DFT results

IrMnO6Sr (space group P312, #149) by r²SCAN+U => maximum phonon wavenumber 718 1/cm, average phonon wavenumber 375 1/cm, Debye temperature θD from the average phonon frequency 719 K, largest phonon band gap 100 1/cm, vibrational zero-point energy 69.7 meV/atom, heat capacity per unit mass at constant volume and 298 K 0.388 kJ/(kg K)
BaIrO6Rh (space group P312, #149) by r2SCAN (remark: may be too low, without LO-TO splitting) => maximum phonon wavenumber 694 1/cm
H4O4P2Zn (space group Pmma, #51) by r²SCAN+rVV10 => maximum phonon wavenumber 2459 1/cm, highest zone-centre LO frequency 2459 1/cm, average phonon wavenumber 779 1/cm, Debye temperature θD from the average phonon frequency 1494 K, largest phonon band gap 1217 1/cm, vibrational zero-point energy 144.8 meV/atom
Pb2NdAl3O8 (space group Pn-3m) by r2SCAN => maximum phonon wavenumber 980 1/cm, average phonon wavenumber 372 1/cm, Debye temperature θD from the average phonon frequency 713 K, largest phonon band gap 117 1/cm, vibrational zero-point energy 69.1 meV/atom, heat capacity per unit mass at constant volume and 298 K 0.340 kJ/(kg K)
FePO4 (space group Pna21) by r²SCAN+U => maximum phonon wavenumber 1186 1/cm, highest zone-centre LO frequency 1186 1/cm, average phonon wavenumber 485 1/cm, Debye temperature θD from the average phonon frequency 931 K, largest phonon band gap 341 1/cm, vibrational zero-point energy 90.3 meV/atom
BeTe2Zn (space group P-4m2, #115) by r²SCAN+rVV10 => maximum phonon wavenumber 484 1/cm, highest zone-centre LO frequency 484 1/cm, average phonon wavenumber 199 1/cm, Debye temperature θD from the average phonon frequency 383 K, largest phonon band gap 152 1/cm, vibrational zero-point energy 37.1 meV/atom
FeI3O9 (space group P6_3, #173) by r2SCAN => maximum phonon wavenumber 841 1/cm, highest zone-centre LO frequency 841 1/cm, average phonon wavenumber 346 1/cm, Debye temperature θD from the average phonon frequency 664 K, largest phonon band gap 175 1/cm, vibrational zero-point energy 64.4 meV/atom
Lu2MgS4 thiospinel by r2SCAN => maximum phonon wavenumber 374 1/cm, highest zone-centre LO frequency 369 1/cm, average phonon wavenumber 202 1/cm, Debye temperature θD from the average phonon frequency 388 K, largest phonon band gap 34 1/cm, vibrational zero-point energy 37.6 meV/atom